DFT results

Calculations on triclinic Cs$_3$KTl$_4$O$_4$ (P1, triclinic) with PBEsol yield an electron effective mass of 0.41 m_e.

Calculations on a Cd-on-In substitution in hexagonal Ni$_3$InBi (P$\bar{6}$m2, hexagonal) (1 in 6) with LDA yield a density of states within about 0.4 eV of the Fermi level of 0.738 states/eV per atom.

With PBE, we obtain for a neutral Na vacancy in antifluorite sodium monoxide (48-atom cell) a net spin moment of the cell of 1 μB and a largest spin moment on one atom of 0.121 μB.

With r2SCAN, we obtain for Sb substituting for Te (site 1 of 3) in Sn4Ge2Se3Te3 (Pm) (1 in 6) a lattice constant a of 7.333 Å, a lattice constant b of 4.203 Å, a lattice constant c of 11.11 Å, a mean distance from the doped site to its 6 nearest neighbours of 3.017 Å and a change in volume per atom of -1.718 %.

With PBEsol+U, we obtain for the (11$\bar{2}$0) trigonal ordered ZnSe$_{0.5}$Te$_{0.5}$ surface (P3m1, trigonal) (6.2 Å film) an ionization potential of 5.72 eV.

Calculations on Zn substituting for Al in Ge2SbAlTe5 (P3m1) (1 in 4) with rVV10 yield a lattice constant a of 4.260 Å, a lattice constant c of 17.18 Å, a mean distance from the doped site to its 6 nearest neighbours of 3.167 Å and a change in volume per atom of 0.554 %.

Calculations on the (0 1 0) orthorhombic ZrMoIr$_2$Si$_2$ surface (Pmc2$_1$, orthorhombic) (21.7 Å film) with r2SCAN+rVV10 yield a density of states within about 0.2 eV of the Fermi level of 0.525 states/eV per atom.

With HSE06, we obtain for a 2D slab of Mo$_3$S$_4$Te$_2$ a calculated widest gap near the Fermi level of 2.181 eV and a calculated gap between filled and empty levels of 2.181 eV.

Calculations on an I-on-S substitution in trigonal Se$_3$S (P3$_1$, trigonal) (1 in 9) with r2SCAN+D3(BJ) yield a net spin moment of the cell of 1 μB and a largest spin moment on one atom of 0.359 μB.

With PBE, we obtain for Ag substituting for Pd in Pd (Fm-3m) (1 in 27) a lattice constant a of 3.951 Å, a mean distance from the doped site to its 12 nearest neighbours of 2.800 Å and a change in volume per atom of 0.529 %.

With PBE0@PBE, we obtain for monoclinic ordered Rb$_{0.4}$K$_{0.6}$Cl (C2/m, monoclinic) a calculated smallest direct gap of 7.415 eV.

With vdW-DF-cx, we obtain for the (1 1 0) L10 IrV surface (P4/mmm, tetragonal) (5.8 Å film) a density of states within about 0.2 eV of the Fermi level of 1.227 states/eV per atom.